Computed values

Calculations on rock-salt ScAs (Fm-3m) (-1% biaxial strain in the (001) plane) with PET-OMat-S (machine-learned potential) yield a softest optical mode frequency at q = 0 (negative if unstable) of 213.7 1/cm.